First-principles data

FLi was studied in BLYP, where its formation energy equals -3.10 eV per atom. In the lab, it shows a formation enthalpy of -605 kJ/mol, or -3.14 eV/atom. rutile O2Sn was studied in SCAN, where its formation energy equals -1.82 eV per atom. When O2Sn (P42/mnm) is measured, the formation enthalpy is -1.992 eV/atom (crystalline).